At the DFT-r2SCAN level, a neutral W vacancy in W3Si4 (space group I4/mmm) (site 4e at 0 0 0.29, W-rich) shows a formation energy of 3.40 eV. According to DFT-r2SCAN, the (100) surface of Ag3SbO4 (space group P4122) (ending in Ag over Ag and Sb, from the bulk band edges) has an electron affinity of 5.46 eV. According to r2SCAN+rVV10 with HSE06 band edges, Te-site N (NTe) in GeTe6Ti (space group #12) (4i site, fractional coordinates 0.37, 0, 0.54, growth regime where this defect forms most readily) has a defect formation energy ΔHD,q (q = 0, EF = EV) of 2.82 eV and a defect formation energy ΔHD,q (q = -1, EF = EV) of 2.83 eV. According to PBE0, the Zr–Mg complex (ZrIn–MgIn) in cubic In2O3 has an E(+1/0) - E_VBM of 0.79 eV. According to DD-RSH-CAM, the Ta vacancy (VTa) in O26Si4Sr3Ta6 (space group #189) (remark: further charges may be stable) has an E(-1/-5) - E_VBM of 3.49 eV and an E_CBM - E(-1/-5) of 2.88 eV. According to r2SCAN+rVV10 with HSE06 band edges, Al-site Mg (MgAl) in AlBr4Cu (space group #112) (remark: further charges may be stable) has a no. of unpaired electrons for defect charge 0 of 1 and a no. of unpaired electrons for defect charge -1 of 0.00. At the r2SCAN+rVV10 level, As2Te6Ti (space group #12) shows a center-to-center distance between adjacent layers in the bulk of 6.27 Å and a min. interlayer contact length of 3.58 Å. According to r2SCAN with HSE06 band edges, the Se vacancy (VSe) in chalcopyrite AgAlSe2 (space group #122) (in the growth limit that most favours this defect) has a formation energy for EF in the middle of the band gap of 2.05 eV. According to r2SCAN with HSE06 band edges, Si-site P (PSi) in sillenite-type Bi12O20Si has an E(+1/0) - E_VBM of 3.60 eV and an E_CBM - E(+1/0) of 0.01 eV. According to DFT-r2SCAN, the (31-1) surface of La2N2Se (space group #15) (terminated by N over La, from the bulk band edges) has an ionization energy of 2.91 eV. At the DFT-HSE06 level, the H–F complex (H(i)–F(O)) in HfO4Si (space group #141) shows an E(+2/0) - E_VBM of 3.93 eV and an E_CBM - E(+2/0) of 3.31 eV. According to r2SCAN+rVV10 with HSE06 band edges, Tm on Th's site in SrThBr6 (space group Pmma) (in the growth that favours it most) (remark: further charges may be stable) has a formation energy for EF in the middle of the band gap of 0.74 eV. At the r2SCAN with HSE06 band edges level, the F self-interstitial (F(i)) in BaF6Si (space group #166) (in the growth limit that most favours this defect) shows a formation energy for EF in the middle of the band gap of 0.91 eV. According to DFT-r2SCAN, the neutral Y vacancy (VY) in Y6Zn23 (space group #225) (Y-rich) has a formation energy of 2.82 eV. According to r2SCAN+U, the neutral W vacancy (VW) in O8W3 (space group #55) (4g site at (0.21, 0.41, 0), under W-rich conditions) has a formation energy of 3.77 eV. At the DFT-HSE06 level, Cl on O's site next to interstitial O in monoclinic ZrO2 (space group P21/c) (remark: Cl_O–O_i(+5) has rearranged away from the named sites; the host may rearrange around Cl_O–O_i(+5); Cl_O–O_i(+5) may not be converged; Cl_O–O_i(+3) has rearranged away from the named sites) shows an E(+5/+3) - E_VBM of 0.35 eV and an E_CBM - E(+5/+3) of 4.86 eV. According to DFT-r2SCAN, NbPd9Cu2 (space group P4/mmm) has a formation enthalpy of -0.20 eV atom⁻¹. At the r2SCAN+rVV10 with HSE06 band edges level, Dy on Al's site in Al2Se3 (space group Cc) (site 4a at 0.03 0.25 0.5, in the growth that favours it most) shows a defect formation energy ΔHD,q (q = +2, EF = EV) of 1.51 eV, a defect formation energy ΔHD,q (q = +1, EF = EV) of 1.19 eV, a defect formation energy ΔHD,q (q = 0, EF = EV) of 1.53 eV, a defect formation energy ΔHD,q (q = -1, EF = EV) of 4.48 eV, a defect formation energy ΔHD,q (q = -2, EF = EV) of 7.12 eV and a defect formation energy ΔHD,q (q = -3, EF = EV) of 10.67 eV. At the DFT-r2SCAN level, the (10-10) surface of OSc2Zr (space group #194) (terminated by Zr (out of Sc2Zr) over 2 Sc (out of Sc2Zr) and 2 O) shows an average surface stress (fxx + fyy)/2 (positive in tension) of 1.4 N/m. According to r2SCAN with HSE06 band edges, interstitial O in RbZr2(PO4)3 (space group R-3c) has an E(+1/0) - E_VBM of 1.18 eV, an E_CBM - E(+1/0) of 5.14 eV, an E(0/-1) - E_VBM of 2.82 eV, an E_CBM - E(0/-1) of 3.51 eV, an E(-1/-2) - E_VBM of 3.69 eV and an E_CBM - E(-1/-2) of 2.63 eV. According to DFT-r2SCAN, the (001) surface of NbSbSi (space group #129) (terminated by Sb over Nb) has an average surface stress (fxx + fyy)/2 (positive in tension) of 2.4 N/m. According to r2SCAN+rVV10 with HSE06 band edges, interstitial Li in rock-salt RbH (space group Fm-3m) (in equilibrium with the phases into which the crystal would decompose) has a defect formation energy ΔHD,q (q = +1, EF = EV) of -1.82 eV and a defect formation energy ΔHD,q (q = 0, EF = EV) of 1.95 eV. At the DFT-r2SCAN level, the (110) surface of Cr3IrN (space group #221) (terminated by a half layer of Cr over CrIrN) shows a surface formation energy of 2.51 J/m^2. At the r2SCAN with HSE06 band edges level, C on N's site in Ba2Si5N8 (space group Pmn21) (site 2a at 0 0.58 0.1, in the growth that favours it most) (remark: further charges may be stable) shows a formation energy for EF in the middle of the band gap of 0.93 eV. At the r2SCAN with HSE06 band edges level, vanadium-site Si (Si(V)) in brannerite-type MgO6V2 shows a 0–0 transition energy for electron capture starting from charge state 0 of 2.55 eV, a lattice relaxation energy for electron capture by the 0 charge state of 1.22 eV, an average vibrational quantum for electron capture by a centre of charge 0 of 57 meV, a lower bound on the electron–phonon coupling strength (Huang–Rhys S) for electron capture at defect charge 0 of 21.5, a classical nonradiative multiphonon (NMP) barrier for electron capture in charge state 0 of 0.36 eV and a peak photon energy emitted if electron capture by the 0 charge state is radiative of 1.32 eV. At the DFT-r2SCAN level, the (211) surface of Nb3Sb (space group Pm-3n) (ending in Nb over NbSb) shows an average surface stress (fxx + fyy)/2 (positive in tension) of 1.7 N/m. According to DD-RSH-CAM, O-site N (NO) in Ge2MgO7Sr2 melilite (crystallographic site 2c, frac. coords. [0, 0.5, 0.82]) has an E(+3/+2) - E_VBM of 1.04 eV, an E_CBM - E(+3/+2) of 6.70 eV, an E(0/-1) - E_VBM of 4.05 eV and an E_CBM - E(0/-1) of 3.69 eV. At the DFT-r2SCAN level, the (130) surface of CoFe5 (space group #65) (terminated by a half layer of Fe2Co over 3 Fe) shows a sphere-integrated magnetisation of the outermost iron atoms of 3.08 μB and a sphere-integrated magnetisation of the outermost cobalt atoms of 2.03 μB. According to r2SCAN+rVV10, S3SeSn2 (space group #2) has a calculated band gap of 1.10 eV. At the DFT-r2SCAN level, Na diffusing interstitially in rhombohedral AlLaO3 (space group #167) (+1 charge state) shows a ΔEm for 3D migration of 1.14 eV. According to r2SCAN+rVV10 with HSE06 band edges, N on S's site in 3R-MoSeS (space group R3m) has an E(0/-1) - E_VBM of 0.08 eV and an E_CBM - E(0/-1) of 1.29 eV. At the DFT-HSE06 level, F on Te's site in Be2TeSe (space group I-42d) shows an E(+1/-1) - E_VBM of 2.22 eV and an E_CBM - E(+1/-1) of 0.73 eV.